Simulation summary

| Crystal | Case | Functional | Remark | Mean Bader charge of the Ge bonded to it (before the kick) [e] |
|---|---|---|---|---|
| fluorine-modified germanium (100) (starting surface: clean, p(2×2) asymmetric dimers, amount added: 9.4 atoms/nm²) | recoil ejection of F from the surface, topmost F, bonded to 1 surface Ge atom, initial velocity along the outward normal, 1.28 nm² supercell, T = 0 K | r²SCAN | Bader's method divides the host's own bonds unreliably | 1.29 |